Calculated properties

YCo3O6 (space group No. 12), (131)-oriented surface, terminated by 3 O over YCo3, from the bulk band edges; r2SCAN+U; ionization potential 5.82 eV